trigonal LiAg2 (P-3m1); PBEsol; Debye temperature Θ_D from the average sound velocity: 245.6 K